Formula	Space group	Case	Theory	Remark	Common logarithm of the vacancy content per matrix atom that puts half of the He in He–vacancy complexes at 100 °C	Common logarithm of the vacancy content per matrix atom that puts half of the He in He–vacancy complexes at 400 °C	Common logarithm of the vacancy content per matrix atom that puts half of the He in He–vacancy complexes at 800 °C
tantalum carbide (TaC)	No. 225	He trapped at a vacancy of C	r²SCAN+rVV10 on rescaled r²SCAN geometries	not checked against measurements	-29.5	-17.0	-11.3
WC	P-6m2	He trapped at a vacancy of W	r²SCAN+rVV10 on rescaled r²SCAN geometries	not checked against measurements	-53.4	-29.7	-18.8
titanium nitride (Ti₂N)	No. 136	He trapped at a vacancy of Ti	PBEsol on rescaled r²SCAN geometries	not checked against measurements	-23.0	-12.6	-7.7